crystal	system	functional	remark	result
the gas-phase oxidative addition Mo(CH2CHCH2)Cp(CO) + Si2H6 → Mo(CH2CHCH2)(SiH3)2Cp(CO)	-	transition-state theory with Eckart tunneling on PBE0-D3(BJ)//ωB97X-D3(BJ)	the same calculation in ωB97M-V missed its lab check on rates; part of the path wasn't followed, so the barrier may be higher; overstated, as the saddle lies below the reactants; may be far slower at low pressure	log10 of the rate constant in cm³ molecule⁻¹ s⁻¹ (100 °C, high-pressure limit) -14.4; log10 of the rate constant in cm³ molecule⁻¹ s⁻¹ (200 °C, high-pressure limit) -14.6; log10 of the rate constant in cm³ molecule⁻¹ s⁻¹ (300 °C, high-pressure limit) -14.7; log10 of the rate constant in cm³ molecule⁻¹ s⁻¹ (400 °C, high-pressure limit) -14.8
gas-phase ligand exchange Rh(acac)(cod) + Al(CH3)3 → Rh(CH3)(cod) + Al(acac)(CH3)2	acac: acetylacetonate, cod: 1,5-cyclooctadiene	transition-state theory with Eckart tunneling on ωB97M-V//ωB97X-D3(BJ)	not checked against measurements; in ωB97M-V at 300 °C it's limited by collisions, so only an upper bound; one step's saddle wasn't found in DFT; overstated, as the saddle lies below the reactants	log10 of the rate constant in cm³ molecule⁻¹ s⁻¹ (100 °C, high-pressure limit) -9.5; log10 of the rate constant in cm³ molecule⁻¹ s⁻¹ (200 °C, high-pressure limit) -9.5; log10 of the rate constant in cm³ molecule⁻¹ s⁻¹ (300 °C, high-pressure limit) -9.7; log10 of the rate constant in cm³ molecule⁻¹ s⁻¹ (400 °C, high-pressure limit) -10.4
ligand redistribution SiBr4(g) + AlCl3(g) → SiBr3Cl(g) + AlBrCl2(g)	-	transition-state theory with Eckart tunneling on ωB97M-V//ωB97X-D3(BJ)	not checked against measurements	log10 of the rate constant in cm³ molecule⁻¹ s⁻¹ (100 °C, high-pressure limit) -23.4; log10 of the rate constant in cm³ molecule⁻¹ s⁻¹ (200 °C, high-pressure limit) -21.6; log10 of the rate constant in cm³ molecule⁻¹ s⁻¹ (300 °C, high-pressure limit) -20.4; log10 of the rate constant in cm³ molecule⁻¹ s⁻¹ (400 °C, high-pressure limit) -19.5
gas-phase protolysis Ni(CH2CHCH2)Cp + HCOOH → Ni(HCOO)Cp + CH3CHCH2	-	transition-state theory with Eckart tunneling on r2SCAN-D4//ωB97X-D3(BJ)	the same calculation in ωB97M-V missed its lab check on rates; needs a change of spin, so may be far slower	log10 of the rate constant in cm³ molecule⁻¹ s⁻¹ (100 °C, triplet path, high-pressure limit) -19.3; log10 of the rate constant in cm³ molecule⁻¹ s⁻¹ (200 °C, triplet path, high-pressure limit) -18.2; log10 of the rate constant in cm³ molecule⁻¹ s⁻¹ (300 °C, triplet path, high-pressure limit) -17.4; log10 of the rate constant in cm³ molecule⁻¹ s⁻¹ (400 °C, triplet path, high-pressure limit) -16.8
gas-phase reaction CH3C(O)OH + Si(O)(OSiH3)3 → CH2C(O)OH + Si(OH)(OSiH3)3	second reactant: a molecular model of a non-bridging oxygen, which is an Si-O radical; surface modeled: silica	transition-state theory with Eckart tunneling on ωB97M-V//ωB97X-D3(BJ)	not checked against measurements; overstated, as the saddle lies below the reactants	log10 of the rate constant in cm³ molecule⁻¹ s⁻¹ (100 °C, high-pressure limit) -15.8; log10 of the rate constant in cm³ molecule⁻¹ s⁻¹ (200 °C, high-pressure limit) -16.0; log10 of the rate constant in cm³ molecule⁻¹ s⁻¹ (300 °C, high-pressure limit) -16.1; log10 of the rate constant in cm³ molecule⁻¹ s⁻¹ (400 °C, high-pressure limit) -16.1
addition MoO2Cl2(g) + HCl(g) → MoO(OH)Cl3(g)	-	transition-state theory with Eckart tunneling on r2SCAN-D4//ωB97X-D3(BJ)	not checked against measurements; part of the path wasn't followed, so the barrier may be higher; may be far slower at low pressure	log10 of the rate constant in cm³ molecule⁻¹ s⁻¹ (100 °C, high-pressure limit) -20.0; log10 of the rate constant in cm³ molecule⁻¹ s⁻¹ (200 °C, high-pressure limit) -18.6; log10 of the rate constant in cm³ molecule⁻¹ s⁻¹ (300 °C, high-pressure limit) -17.7; log10 of the rate constant in cm³ molecule⁻¹ s⁻¹ (400 °C, high-pressure limit) -17.0
gas-phase reaction SiCl(CH3)3 + cyclo[OSiH2OSiH2OSiH2OSiH2] → Si(CH3)3(OSiH2OSiH2OSiH2OSiH2Cl)	second reactant: a molecular model of a siloxane ring of four Si; surface modeled: silica	transition-state theory with Eckart tunneling on ωB97M-V//ωB97X-D3(BJ)	not checked against measurements	log10 of the rate constant in cm³ molecule⁻¹ s⁻¹ (100 °C, high-pressure limit) -35.1; log10 of the rate constant in cm³ molecule⁻¹ s⁻¹ (200 °C, high-pressure limit) -31.1; log10 of the rate constant in cm³ molecule⁻¹ s⁻¹ (300 °C, high-pressure limit) -28.4; log10 of the rate constant in cm³ molecule⁻¹ s⁻¹ (400 °C, high-pressure limit) -26.5
the gas-phase ligand exchange Co(CH2CHCH2)(CO)3 + Zn(C2H5)2 → Co(C2H5)(CO)3 + Zn(CH2CHCH2)(C2H5)	-	transition-state theory with Eckart tunneling on PW6B95-D3(BJ)//ωB97X-D3(BJ)	not checked against measurements	log10 of the rate constant in cm³ molecule⁻¹ s⁻¹ (100 °C, high-pressure limit) -23.5; log10 of the rate constant in cm³ molecule⁻¹ s⁻¹ (200 °C, high-pressure limit) -21.9; log10 of the rate constant in cm³ molecule⁻¹ s⁻¹ (300 °C, high-pressure limit) -20.9; log10 of the rate constant in cm³ molecule⁻¹ s⁻¹ (400 °C, high-pressure limit) -20.2
gas-phase reaction Si(CH3)3(N(CH3)2) + Si(CH3)(OSiH3)3 → Si(CH3)4 + Si(OSiH3)3(N(CH3)2)	second reactant: a molecular model of a methyl; surface modeled: a low-k organosilicate	transition-state theory with Eckart tunneling on PW6B95-D3(BJ)//ωB97X-D3(BJ)	not checked against measurements	log10 of the rate constant in cm³ molecule⁻¹ s⁻¹ (100 °C, high-pressure limit) -49.1; log10 of the rate constant in cm³ molecule⁻¹ s⁻¹ (200 °C, high-pressure limit) -42.6; log10 of the rate constant in cm³ molecule⁻¹ s⁻¹ (300 °C, high-pressure limit) -38.3; log10 of the rate constant in cm³ molecule⁻¹ s⁻¹ (400 °C, high-pressure limit) -35.3
gas-phase reaction CoCp(CO)2 + Si(CH3)(OSiH3)3 → Co(CH3)(CO)2 + Si(OSiH3)3(cyclo[CHCHCHCHCH])	second reactant: a molecular model of a methyl; surface modeled: a low-k organosilicate	transition-state theory with Eckart tunneling on PW6B95-D3(BJ)//ωB97X-D3(BJ)	not checked against measurements; needs a change of spin, so may be far slower	log10 of the rate constant in cm³ molecule⁻¹ s⁻¹ (100 °C, triplet path, high-pressure limit) -50.1; log10 of the rate constant in cm³ molecule⁻¹ s⁻¹ (200 °C, triplet path, high-pressure limit) -42.9; log10 of the rate constant in cm³ molecule⁻¹ s⁻¹ (300 °C, triplet path, high-pressure limit) -38.1; log10 of the rate constant in cm³ molecule⁻¹ s⁻¹ (400 °C, triplet path, high-pressure limit) -34.7
gas-phase reaction HfI4 + cyclo[NHSiH2NHSiH2] → Hf(cyclo[NSiH2NHSiH2])I3 + HI	second reactant: a molecular model of a silazane ring of two Si; surface modeled: silicon nitride	transition-state theory with Eckart tunneling on ωB97M-V//ωB97X-D3(BJ)	not checked against measurements; a structure keeps a stray imaginary mode	log10 of the rate constant in cm³ molecule⁻¹ s⁻¹ (100 °C, high-pressure limit) -20.2; log10 of the rate constant in cm³ molecule⁻¹ s⁻¹ (200 °C, high-pressure limit) -19.1; log10 of the rate constant in cm³ molecule⁻¹ s⁻¹ (300 °C, high-pressure limit) -18.3; log10 of the rate constant in cm³ molecule⁻¹ s⁻¹ (400 °C, high-pressure limit) -17.7
gas-phase reaction Hf(CH3O)(MeCp)2(CH3) + Si(NH2)4 → Hf(CH3O)(MeCp)2(NH2) + Si(CH3)(NH2)3	second reactant: a molecular model of an amino group; surface modeled: silicon nitride	transition-state theory with Eckart tunneling on PW6B95-D3(BJ)//ωB97X-D3(BJ)	not checked against measurements; another of the model's groups binds in the highest saddle, which may lie too low; part of the path wasn't followed, so the barrier may be higher	log10 of the rate constant in cm³ molecule⁻¹ s⁻¹ (100 °C, high-pressure limit) -28.6; log10 of the rate constant in cm³ molecule⁻¹ s⁻¹ (200 °C, high-pressure limit) -26.2; log10 of the rate constant in cm³ molecule⁻¹ s⁻¹ (300 °C, high-pressure limit) -24.5; log10 of the rate constant in cm³ molecule⁻¹ s⁻¹ (400 °C, high-pressure limit) -23.4
homogeneous gas-phase protolytic reaction between SiH(CH3)3 and CH3OH producing Si(CH3)3(OCH3) and H2	-	transition-state theory with Eckart tunneling on ωB97M-V//ωB97X-D3(BJ)	this method missed its lab check on rates	log10 of the rate constant in cm³ molecule⁻¹ s⁻¹ (100 °C, high-pressure limit) -33.6; log10 of the rate constant in cm³ molecule⁻¹ s⁻¹ (200 °C, high-pressure limit) -29.5; log10 of the rate constant in cm³ molecule⁻¹ s⁻¹ (300 °C, high-pressure limit) -26.8; log10 of the rate constant in cm³ molecule⁻¹ s⁻¹ (400 °C, high-pressure limit) -24.9
gas-phase ligand exchange Pt(MeCp)(CH3)3 + Si2H6 → PtH(MeCp)(CH3)2 + CH3SiH2SiH3	-	transition-state theory with Eckart tunneling on PW6B95-D3(BJ)//ωB97X-D3(BJ)	not checked against measurements; part of the path wasn't followed, so the barrier may be higher	log10 of the rate constant in cm³ molecule⁻¹ s⁻¹ (100 °C, high-pressure limit) -34.3; log10 of the rate constant in cm³ molecule⁻¹ s⁻¹ (200 °C, high-pressure limit) -30.3; log10 of the rate constant in cm³ molecule⁻¹ s⁻¹ (300 °C, high-pressure limit) -27.6; log10 of the rate constant in cm³ molecule⁻¹ s⁻¹ (400 °C, high-pressure limit) -25.7
gas-phase reaction CH3CH2SH + cyclo[CH2SiH2CH2SiH2] → CH3CH2SSiH2CH2SiH2CH3	second reactant: a molecular model of a carbosilane ring of two Si; surface modeled: a low-k organosilicate	transition-state theory with Eckart tunneling on CCSD(T)//ωB97X-D3(BJ)	not checked against measurements	log10 of the rate constant in cm³ molecule⁻¹ s⁻¹ (100 °C, high-pressure limit) -39.1; log10 of the rate constant in cm³ molecule⁻¹ s⁻¹ (200 °C, high-pressure limit) -34.1; log10 of the rate constant in cm³ molecule⁻¹ s⁻¹ (300 °C, high-pressure limit) -30.7; log10 of the rate constant in cm³ molecule⁻¹ s⁻¹ (400 °C, high-pressure limit) -28.3
ligand redistribution MoO2I2(g) + SiH(CH3)3(g) → MoH(O)2I(g) + SiI(CH3)3(g)	-	transition-state theory with Eckart tunneling on PBE0-D3(BJ)//ωB97X-D3(BJ)	not checked against measurements	log10 of the rate constant in cm³ molecule⁻¹ s⁻¹ (100 °C, high-pressure limit) -25.2; log10 of the rate constant in cm³ molecule⁻¹ s⁻¹ (200 °C, high-pressure limit) -23.1; log10 of the rate constant in cm³ molecule⁻¹ s⁻¹ (300 °C, high-pressure limit) -21.7; log10 of the rate constant in cm³ molecule⁻¹ s⁻¹ (400 °C, high-pressure limit) -20.6